Calculated properties

Within DFT (r2SCAN), orthorhombic Mn4Zn3GaGe4 (Amm2) is found to have a lowest optical-branch frequency at the BZ center (negative for an imaginary mode) of 93.75 cm-1. CsKTe (F-43m) was studied in DFT-PBEsol, where its lowest optical-branch frequency at the BZ center (negative for an imaginary mode) equals 77.91 cm-1, its ε_∞ (isotropic average) equals 3.622, its mean long-wavelength refractive index equals 1.903 and its n_e − n_o equals 0.000. NiAs-type BaO (P6_3/mmc) was studied in DFT-PBEsol, where its lowest optical-branch frequency at the BZ center (negative for an imaginary mode) equals 81.00 cm-1. cubic VRuRhZn (F-43m) was studied in DFT-PBEsol, where its lowest optical-branch frequency at the BZ center (negative for an imaginary mode) equals 183.4 cm-1. Within DFT-PBEsol, monoclinic FeAuBi3 (P2_1/m) is found to have a lowest optical-branch frequency at the BZ center (negative for an imaginary mode) of 32.96 cm-1. Within PET-MAD-S 1.6 (machine-learned potential), Tl2H2I3Br (Fmm2) (+1% biaxial strain in the (001) plane, other dimensions held) is found to have a lowest optical-branch frequency at the BZ center (negative for an imaginary mode) of 16.77 cm-1. Within DFT (r2SCAN), chalcopyrite CdGeAs2 (I-42d) (+1.5% uniaxial strain along [110]) is found to have a lowest optical-branch frequency at the BZ center (negative for an imaginary mode) of 47.04 cm-1. rhombohedral BeHg2ZnTe4 (R3m) was studied in PET-OMat-S (machine-learned potential), where its lowest optical-branch frequency at the BZ center (negative for an imaginary mode) equals 19.58 cm-1. Within DFT (r2SCAN), Al3P2As (Imm2) (at 1 GPa) is found to have a lowest optical-branch frequency at the BZ center (negative for an imaginary mode) of 118.5 cm-1, a mean phonon thermal conductivity κ_ph at a temperature of 300 K of 53.41 W/m-K and a lattice thermal conductivity (κ_xx + κ_yy + κ_zz)/3 at 300 K with one isotope per element of 53.41 W/m-K. tetragonal RuPd2NiGe2 (P-4m2) was studied in DFT (r2SCAN), where its lowest optical-branch frequency at the BZ center (negative for an imaginary mode) equals 71.86 cm-1. cubic TiFe2Pb (Fm-3m) was studied in hybrid DFT (HSE06), where its lowest optical-branch frequency at the BZ center (negative for an imaginary mode) equals 205.1 cm-1. trigonal Mg2HgZn3Te6 (P3m1) was studied in DFT (r2SCAN), where its lowest optical-branch frequency at the BZ center (negative for an imaginary mode) equals 19.21 cm-1. Within DFT (LDA), Sb2Se2Te (R3m) (-1% uniaxial strain along [0001]) is found to have a lowest optical-branch frequency at the BZ center (negative for an imaginary mode) of 54.38 cm-1. trigonal CaMgVI6 (P312) (+2% (0001) biaxial strain) was studied in rVV10, where its lowest optical-branch frequency at the BZ center (negative for an imaginary mode) equals 41.72 cm-1. tetragonal MnPb2 (I4/mcm) (sheared by +3% between the [110] and [001] axes) was studied in DFT (r2SCAN), where its lowest optical-branch frequency at the BZ center (negative for an imaginary mode) equals 46.23 cm-1. tetragonal Zr4AgGa (I422) (ε_[100] = -0.8%, uniaxial) was studied in DFT (r2SCAN), where its lowest optical-branch frequency at the BZ center (negative for an imaginary mode) equals 99.57 cm-1.